Zr2Si (dizirconium silicide) (No. 194) by OFR2 -> N(E) within ~0.2 eV of EF 0.368 states/eV per atom, ΔE relative to I4/mcm 184.4 meV per atom
TaZrTiSe6 (No. 156), under biaxial strain of +3% in the (0001) plane, other dimensions fixed by rVV10 -> N(E) within ~0.2 eV of EF 0.462 states/eV per atom, strain energy Es 16.63 meV per atom, average in-plane stress (tensile positive) 3.507 GPa
Zr5B4 (No. 166) by GAM -> N(E) within ~0.2 eV of EF 0.602 states/eV per atom
Ag2Au4Y (No. 139) by vdW-DF2 -> N(E) within ~0.2 eV of EF 0.495 states/eV per atom
W2CrTaC3 (No. 160), 3 GPa by MGGAC -> N(E) within ~0.2 eV of EF 0.515 states/eV per atom
Pt6CoFe (No. 139) by GGA-PBEsol -> N(E) within ~0.2 eV of EF 1.084 states/eV per atom, spin polarization near the Fermi level 2.76 %, highest spin moment of any atom 2.982 μB
In2GeTe4 (I-4m2) by r2SCAN+rVV10 -> N(E) within ~0.2 eV of EF 0.532 states/eV per atom
MgPb2ZnTe4 (P3m1), on the lattice of MgHg2ZnTe4 by LDA -> N(E) within ~0.2 eV of EF 0.066 states/eV per atom
La2Au3Al4Ge (P-4m2), -2% uniaxial strain along [100] by vdW-DF-cx -> N(E) within ~0.2 eV of EF 0.385 states/eV per atom
Co2IrNi3Ga2 (P-4m2), +1.5% biaxial strain in the (001) plane by GGA-PBEsol -> N(E) within ~0.2 eV of EF 0.906 states/eV per atom, spin polarization near the Fermi level -49.63 %, highest spin moment of any atom 1.499 μB, strain energy Es 3.251 meV per atom, average in-plane stress (tensile positive) 2.699 GPa
Pd3Se4 (No. 12), -1% uniaxial strain parallel to [100] by GGA-PBEsol -> N(E) within ~0.2 eV of EF 0.446 states/eV per atom, strain energy Es 0.428 meV per atom, tension-positive uniaxial stress -0.671 GPa
TiSe (P-6m2) by r²SCAN -> N(E) within ~0.2 eV of EF 0.198 states/eV per atom, mean magnitude of the group velocity on the Fermi surface 2.375 10⁵ m/s, Voigt–Reuss–Hill shear modulus 87.04 GPa, Hill-averaged Young's modulus 211.5 GPa, stiffness matrix element C11 195.2 GPa, stiffness matrix element C12 69.42 GPa
Ga3PtIr2 (No. 123) by LDA -> N(E) within ~0.2 eV of EF 0.496 states/eV per atom
GaNi3Co4 (No. 139), -1% biaxial strain parallel to (001) by GGA-PBEsol -> N(E) within ~0.2 eV of EF 1.145 states/eV per atom, spin polarization near the Fermi level -64.45 %, highest spin moment of any atom 1.468 μB, strain energy Es 1.950 meV per atom, average in-plane stress (tensile positive) -3.098 GPa
MnSmGe (No. 129) by GGA-PBEsol -> N(E) within ~0.2 eV of EF 3.354 states/eV per atom, spin polarization near the Fermi level 66.55 %, highest spin moment of any atom 5.486 μB
Rh2PbAs (Pmc21) by TM -> N(E) within ~0.2 eV of EF 0.309 states/eV per atom
Mn2La (No. 227) by GGA-PBEsol (remark: not the ground state) -> N(E) within ~0.2 eV of EF 1.020 states/eV per atom, spin polarization near the Fermi level -9.88 %, highest spin moment of any atom 2.096 μB
Pd6IrCr (No. 123) by LDA -> N(E) within ~0.2 eV of EF 1.466 states/eV per atom, spin polarization near the Fermi level 16.78 %, highest spin moment of any atom 2.635 μB
Ru3Ge (P63/mmc), on the lattice of Fe3Ge by LDA -> N(E) within ~0.2 eV of EF 1.245 states/eV per atom
IrW5 (No. 65) by GGA-PBEsol -> N(E) within ~0.2 eV of EF 1.001 states/eV per atom, Voigt–Reuss–Hill shear modulus 105.5 GPa, Hill-averaged Young's modulus 285.6 GPa, Poisson's ratio (Hill) 0.354, polycrystalline P-wave velocity 4.848 km/s, transverse elastic wave velocity in the polycrystal 2.304 km/s
TiNiPtAl (F-43m) by SOGGA11 -> N(E) within ~0.2 eV of EF 0.880 states/eV per atom, mean magnitude of the group velocity on the Fermi surface 2.824 10⁵ m/s
Sn3Si6C (No. 44) by WC (remark: doubtful: the k-mesh, or the interpolation on it, may be too coarse) -> N(E) within ~0.2 eV of EF 0.128 states/eV per atom
Ga2InAuLa (No. 44) by GGA-PBEsol -> N(E) within ~0.2 eV of EF 0.282 states/eV per atom
Zr3Se (No. 63) by optB88-vdW -> N(E) within ~0.2 eV of EF 0.646 states/eV per atom
Y2Co5P2 (P4/mmm) by TM (remark: doubtful) -> N(E) within ~0.2 eV of EF 0.435 states/eV per atom
α-bismuth, shear strain of +1.5% between the [1-100] and [11-20] directions by AM05 (remark: doubtful: the k-mesh, or the interpolation on it, may be too coarse) -> N(E) within ~0.2 eV of EF 0.117 states/eV per atom
In2SbSe (R-3m) by r²SCAN -> N(E) within ~0.2 eV of EF 0.321 states/eV per atom, mean magnitude of the group velocity on the Fermi surface 9.246 10⁵ m/s
MoSi2-type PdTi2, +1.5% uniaxial strain parallel to [001] by HSE -> N(E) within ~0.2 eV of EF 0.469 states/eV per atom, mean magnitude of the group velocity on the Fermi surface 5.688 10⁵ m/s
NbZrInC (P-3m1) by r²SCAN -> N(E) within ~0.2 eV of EF 0.312 states/eV per atom, Voigt–Reuss–Hill shear modulus 97.83 GPa, Hill-averaged Young's modulus 239.8 GPa, stiffness matrix element C11 283.8 GPa, stiffness matrix element C12 75.56 GPa, stiffness matrix element C13 83.65 GPa
In5MnLa (No. 123), +0.5% biaxial strain parallel to (100) by r²SCAN -> N(E) within ~0.2 eV of EF 0.523 states/eV per atom, spin polarization near the Fermi level -10.29 %, highest spin moment of any atom 3.764 μB
CaRhCoP2 (I-4m2) by N12 -> N(E) within ~0.2 eV of EF 0.635 states/eV per atom, spin polarization near the Fermi level 11.01 %, highest spin moment of any atom 0.456 μB
CuPbO2 (No. 65) by r²SCAN -> N(E) within ~0.2 eV of EF 0.344 states/eV per atom